First-principles data

Q: What does r2SCAN+rVV10 give for a (110) slab of IrF5 in C2/c, monoclinic (outermost layer F, subsurface F and F, from the bulk band edges)?
A: The ionization potential is 8.61 eV.

Q: What does HSE06 give for a (001) slab of Ba6Si2O in P21/c, monoclinic (outermost layer O, subsurface 2 Ba, from the bulk band edges)?
A: The ionization potential is 2.07 eV.

Q: What does HSE06 give for a (100) slab of melilite-type Na2LiBe2F7 (outermost layer LiF, subsurface F, from the bulk band edges)?
A: The ionization potential is 10.20 eV.

Task: estimate the r2SCAN result for a (101) slab of Ba2WO5 in Pnma, orthorhombic (outermost layer 2 O, subsurface Ba, from the bulk band edges).
Answer: ionization potential 4.91 eV